Calculations on a substitutional Mn impurity at the Ni site in BaNiO2 (Cmcm) with r2SCAN with HSE06 band edges yield a number of unpaired electrons (q = +1) of 4, a number of unpaired electrons (q = 0) of 5 and a number of unpaired electrons (q = -1) of 4.